* Ta$_{3}$Zr$_{5}$Ba$_{3}$LiO$_{21}$(101) slab in #36: DFT (r2SCAN) surface formation energy 1.1 J/m^2
* ReSc$_{3}$O in #12: DFT (r2SCAN) modulus of rigidity 75 GPa, elastic modulus 188 GPa
* chalcopyrite-type zinc silicon phosphide: DFT (r2SCAN) maximum directional lattice thermal conductivity at 300 K from the Boltzmann transport equation with r2SCAN 28.00 W/mK
* Sr2MnMoO6 in P21/c: r²SCAN+U (remark: without scattering by spins) κ$_{L}$ along a at 300 K (BTE, r2SCAN+U) 2.41 W/mK, b-axis κ$_{L}$ at 300 K from the phonon BTE with r2SCAN+U 2.35 W/mK, lattice thermal conductivity along the c axis at 300 K (BTE, r2SCAN+U) 2.61 W/mK, largest principal value of the r2SCAN+U BTE lattice thermal conductivity tensor at 300 K 2.65 W/mK, directionally averaged isotopically pure lattice thermal conductivity κ$_{lat}$ at 300 K from the Boltzmann transport equation with r²SCAN+U 2.47 W/mK
* NiTh$_{6}$C$_{4}$ in #63: DFT (r2SCAN) volume per atom 21 Å3/atom
* GaCuO$_{3}$ in #12: r²SCAN+U volume per atom 11 Å3/atom
* UNi8 in I4/mmm: DFT (r2SCAN) incompressibility 211 GPa
* Ga$_{3}$YN$_{4}$(010) slab in #8: DFT (r2SCAN) surface formation energy 1.1 J/m^2
* IrMo$_{5}$Ta$_{6}$(123) slab in #71: DFT (r2SCAN) surface formation energy 3.0 J/m^2
* InCu$_{3}$Te$_{4}$ in #115: DFT (r2SCAN) incompressibility 55 GPa
* Bi$_{3}$Ag in #166: r²SCAN+rVV10 modulus of rigidity 16 GPa, elastic modulus 45 GPa
* Dion–Jacobson Nb$_{2}$LaRbO$_{7}$ in #74: r²SCAN+rVV10 volume per atom 15 Å3/atom